DFT results

Crystal; System; Functional; Remark; Initial-state chemical shift of the Zn 1s binding energy from its mean in the defect-free film [eV]; Initial-state chemical shift of the Zn 1s XPS binding energy from the same atom's defect-free value [eV]
amorphous Ga-Zn oxide (Ga:Zn = 1:5); "Zn atom (bonded to 4 O; 2.35 Å from the defect) at interstitial H (charge -1; as a hydroxyl; nearest metals Zn at 2.3 Å, Zn at 2.5 Å, Zn at 2.8 Å, Zn at 3.0 Å and Zn at 3.4 Å)"; DFT-r2SCAN; "not checked against measurements; a learned potential made the glass; metals trap two of the electrons, and in HSE06 such forms are almost never as stable as charge +1; includes a lasting rearrangement of the glass; without the cell's charged background, about 0.2 eV higher per unit of positive charge; with the core hole its sign may differ"; 0.27; -0.19